DFT results

Formula & Symmetry & System & Theory & Result & lab value \\
\hline
InAlS$_3$ & R3c & neutral aluminum interstitial (Al$_{\mathrm{i}}$), 30-atom cell, from the pure elements & PET-OMAD-S+D3(BJ) (machine-learned potential) & formation energy 1.0 eV & - \\
Li$_2$CaSi & P4/mmm & - & DFT (PBE) & volume 21 Å³/atom & - \\
fluorite-type PtAl$_2$(111) slab & - & 13.6 Å film & SevenNet-l3i5 (machine-learned potential) & surface energy 1.0 J/m2 & - \\
wurtzite CdSe(11$\bar{2}$0) slab & - & 6.4 Å film & revTPSS & electron affinity 3.9 eV & CdSe (hexagonal, P63mc): electron affinity = 4.95 eV \\
SnGeN$_2$(010) slab & Ima2 & 11.7 Å film & PBE0@PBE & electron affinity 3.2 eV & - \\
6H-SiC & P6$_3$mc & phosphorus dopant on a silicon site (P$_{\mathrm{Si}}$) (site 2 of 3), 1 in 24 & DFT (PBE) & lattice constant a 3.099 Å; lattice constant c 15.18 Å; mean distance from the doped site to its 4 nearest neighbours 1.845 Å; change in volume per atom -0.444 % & - \\
alpha-PtO2 & P-3m1 & sheet, 1 layer & DFT (PBEsol) & electron affinity 5.5 eV & - \\
TaNbB$_2$ & Amm2 & - & DFT (PBEsol) & volume 11 Å³/atom & - \\
SrRuBi$_2$ & C2/m & - & DFT (PBEsol) & lattice constant a 6.408 Å; lattice constant b 6.408 Å; lattice constant c 11.05 Å & - \\
TaGe$_2$(0001) slab & P6$_2$22 & 9.0 Å film & r2SCAN+rVV10 & work function 4.4 eV & - \\
ZrWN2 & P-6m2 & (11-20) surface, 7.3 Å film & BLYP & density of states within about 0.2 eV of the Fermi level 0.284 states/eV per atom & - \\
KLaTi$_2$O$_6$ & Amm2 & phosphorus dopant on an oxygen site (P$_{\mathrm{O}}$) (site 3 of 3), 1 in 18 & DFT (PBE) & net spin moment of the cell 1 μB; largest spin moment on one atom 0.390 μB & - \\